a vacancy of Se beside a vacancy of Se in the same plane in free-standing monolayer GeSe (puckered) by dielectric-dependent range-separated hybrid r2SCAN (remark: the same atoms are lower as another defect; such values missed their lab check) -> charge-state transition level (+/0) referenced to the VBM 0.48 eV, charge-state transition level (+/0) under the CBM 2.18 eV, vacuum-referenced (+1/0) charge transition level -5.04 eV, charge-state transition level (0/−) referenced to the VBM 1.81 eV, charge-state transition level (0/−) under the CBM 0.85 eV, vacuum-referenced (0/-1) charge transition level -3.71 eV
3C-SiC in F-43m, Pt on Si's site by G0W0 from r2SCAN + r2SCAN relaxation energies (remark: spin-orbit coupling matters here, and is left out; less sure for a partly filled d or f shell; not converged with the cell's size; not checked against measurements) -> charge-state transition level (2+/+) referenced to the VBM 0.81 eV
beta-MoSi2 in P6222, O on Si's site by r2SCAN with HSE06 band edges (remark: an unsure finite-size correction; a charge may not be stable; a less sure level; this method missed its lab check) -> charge-state transition level (2−/4−) referenced to the VBM 0.16 eV, charge-state transition level (2−/4−) under the CBM 0.38 eV
monoclinic HfO2 in P21/c, Co on Hf's site, net spin 3 μB at charge +2 and 2 μB at charge +1, in a metastable form at charge +2 by HISS (remark: the same atoms are lower as another defect; the spin is unsure; the host itself traps this carrier about as well; this method missed its lab check) -> charge-state transition level (2+/+) referenced to the VBM 0.66 eV, charge-state transition level (2+/+) under the CBM 5.91 eV
α-Al2O3 in R-3c, No. 167, Ru incorporated on the Al sublattice, spin-polarized, total moment 1 μB at charge state 0 and 0 μB at charge state -1 by hybrid DFT (HSE06) -> charge-state transition level (0/−) referenced to the VBM 4.36 eV, charge-state transition level (0/−) under the CBM 3.76 eV
hexagonal CdSe, Na incorporated on the Cd sublattice by r2SCAN+rVV10 with HSE06 band edges + a hydrogenic model with r2SCAN's band mass (remark: spin-orbit coupling matters here, and is left out; this method missed its lab check) -> charge-state transition level (0/−) referenced to the VBM 0.10 eV, charge-state transition level (0/−) under the CBM 1.49 eV; vs lab value: CdSe (P63mc): defect level above the valence band = 0.109 eV (for Na, acceptor)
antimony adatom on free-standing single-layer 1T-HfSe2 by r2SCAN+rVV10+SOC (remark: such values missed their lab check) -> charge-state transition level (2+/+) referenced to the VBM -0.17 eV, charge-state transition level (2+/+) under the CBM 0.95 eV, vacuum-referenced (+2/+1) charge transition level -5.89 eV, charge-state transition level (+/0) referenced to the VBM 0.40 eV, charge-state transition level (+/0) under the CBM 0.38 eV, vacuum-referenced (+1/0) charge transition level -5.31 eV
MgO in Fm-3m, B on Mg's site, in its lowest form at each charge by DD-r2SCAN (remark: not checked against measurements) -> charge-state transition level (0/−) referenced to the VBM 7.73 eV, pressure coefficient of the (0/-1) transition level relative to the valence band maximum 53 meV/GPa, shift per unit pressure of the (0/-1) trap depth measured from the conduction band edge, EC − ET 11 meV/GPa
zincblende SiGe in F-43m, No. 216, Rh incorporated on the Si sublattice, chemically ordered alloy, most stable configuration at every charge state by hybrid DFT (HSE06) (remark: the same atoms are lower as another defect; the spin is unsure; not checked against measurements) -> charge-state transition level (0/−) referenced to the VBM 0.78 eV, pressure coefficient of the (0/-1) transition level relative to the valence band maximum -8 meV/GPa, shift per unit pressure of the (0/-1) trap depth measured from the conduction band edge, EC − ET -10 meV/GPa
interstitial O in amorphous In-Ga-Zn oxide (In:Ga:Zn = 3:1:1), at a site where it rests at charge 0 as a peroxide ion, with O bonded to Zn at 2.01 Å, Zn at 2.01 Å, Zn at 2.09 Å, and O bonded to Zn at 1.95 Å, In at 2.42 Å, Zn at 2.46 Å by DFT (r2SCAN) (remark: a learned potential made the glass; not checked against measurements, and a related check on crystals missed; one site in one model) -> charge-state transition level (0/2−) referenced to the VBM 0.63 eV
Si2ON2 in Cmc21, Cl on N's site by r2SCAN with HSE06 band edges (remark: the host's gap may be too narrow; the carriers probably lie mostly on the host's atoms) -> charge-state transition level (2+/0) referenced to the VBM 2.79 eV, charge-state transition level (2+/0) under the CBM 3.82 eV, charge-state transition level (0/−) referenced to the VBM 4.10 eV, charge-state transition level (0/−) under the CBM 2.52 eV, charge-state transition level (−/2−) referenced to the VBM 4.58 eV, charge-state transition level (−/2−) under the CBM 2.03 eV
interstitial In in fluorinated silica glass (SiOF) containing 7% F, mean over the most stable site of each cell by DFT (r2SCAN) (remark: not checked against measurements; the glass is a bond-switching model; inside a band) -> charge-state transition level (3+/2+) referenced to the VBM -0.27 eV, charge-state transition level (2+/+) referenced to the VBM -0.16 eV
cubic AlAs, C incorporated on the Al sublattice by hybrid DFT (HSE06) (remark: this method missed its lab check) -> charge-state transition level (+/0) referenced to the VBM 1.35 eV, charge-state transition level (+/0) under the CBM 0.74 eV, charge-state transition level (0/−) referenced to the VBM 1.77 eV, charge-state transition level (0/−) under the CBM 0.32 eV
oxygen vacancy in free-standing single-layer SnO by r2SCAN+rVV10 (remark: such values missed their lab check) -> charge-state transition level (+/0) referenced to the VBM 1.19 eV, charge-state transition level (+/0) under the CBM 2.22 eV, vacuum-referenced (+1/0) charge transition level -4.66 eV, charge-state transition level (0/−) referenced to the VBM 2.97 eV, charge-state transition level (0/−) under the CBM 0.44 eV, vacuum-referenced (0/-1) charge transition level -2.88 eV
Nb-for-Ti substitution in a freestanding monolayer of TiS3 by r2SCAN+rVV10+SOC (remark: such values missed their lab check) -> charge-state transition level (+/0) referenced to the VBM 0.10 eV, charge-state transition level (+/0) under the CBM 0.42 eV, vacuum-referenced (+1/0) charge transition level -5.49 eV
cubic BN in F-43m, No. 216, H at an interstitial site neighboring a B-site vacancy, ground-state configuration in each charge state by DD-r2SCAN (remark: not checked against measurements) -> charge-state transition level (0/−) referenced to the VBM 2.24 eV, pressure coefficient of the (0/-1) transition level relative to the valence band maximum 1 meV/GPa, shift per unit pressure of the (0/-1) trap depth measured from the conduction band edge, EC − ET 2 meV/GPa
cuprite (Cu2O), Er incorporated on the Cu sublattice by hybrid DFT (HSE06) (remark: spin-orbit coupling matters here, and is left out; a less sure level; 4f levels left out) -> charge-state transition level (2+/+) referenced to the VBM 1.20 eV, charge-state transition level (2+/+) under the CBM 0.84 eV
substitutional vanadium at the Mo site with an adjacent H adatom in free-standing monolayer 2H-MoTe2 by hybrid DFT (HSE06) (remark: the same atoms are lower as another defect; such values missed their lab check) -> charge-state transition level (+/0) referenced to the VBM -0.05 eV, charge-state transition level (+/0) under the CBM 1.62 eV, vacuum-referenced (+1/0) charge transition level -5.26 eV, charge-state transition level (0/−) referenced to the VBM 1.15 eV, charge-state transition level (0/−) under the CBM 0.42 eV, vacuum-referenced (0/-1) charge transition level -4.07 eV
substitutional F on the S site in freestanding 1T-ZrS2 monolayer by r2SCAN+rVV10 (remark: a shallow level, mostly set by the cell's size; depends on the cell's size; such values missed their lab check) -> charge-state transition level (+/0) referenced to the VBM 1.36 eV, charge-state transition level (+/0) under the CBM 0.18 eV, vacuum-referenced (+1/0) charge transition level -5.44 eV
rhombohedral LaAlO3 in R-3c, vacancy of La next to a vacancy of O, in its lowest form at each charge by DD-r2SCAN (remark: not checked against measurements) -> charge-state transition level (+/0) referenced to the VBM 0.79 eV
substitutional nitrogen impurity (N_O) in amorphous InGaZnO4, mean over 3 sites with 2 In + 1 Ga + 1 Zn around the replaced O by hybrid DFT (HSE06) (remark: a learned potential made the glass; not checked against measurements, and a related check on crystals missed) -> charge-state transition level (+/−) referenced to the VBM 1.59 eV
diamond-cubic Ge in Fd-3m, No. 227, Ta at an interstitial site by G0W0 from r2SCAN + r2SCAN relaxation energies (remark: an unsure finite-size correction; a lower state may be missing; spin-orbit coupling matters here, and is left out; less sure for a partly filled d or f shell; a charge may not be stable; not converged with the cell's size; not checked against measurements) -> charge-state transition level (2+/+) referenced to the VBM 0.25 eV
OH on Se's site in free-standing monolayer 1T-PtSe2 by r2SCAN+rVV10 (remark: such values missed their lab check) -> charge-state transition level (+/0) referenced to the VBM 0.75 eV, charge-state transition level (+/0) under the CBM 0.82 eV, vacuum-referenced (+1/0) charge transition level -5.20 eV, charge-state transition level (0/−) referenced to the VBM 1.41 eV, charge-state transition level (0/−) under the CBM 0.16 eV, vacuum-referenced (0/-1) charge transition level -4.54 eV
orthorhombic GeAsSe in Pnna, No. 52, Co at an interstitial site by hybrid DFT (HSE06) (remark: a lower state may be missing; less sure for a partly filled d or f shell; this method missed its lab check) -> charge-state transition level (2+/+) referenced to the VBM 0.86 eV, charge-state transition level (2+/+) under the CBM 1.45 eV, charge-state transition level (+/−) referenced to the VBM 1.98 eV, charge-state transition level (+/−) under the CBM 0.33 eV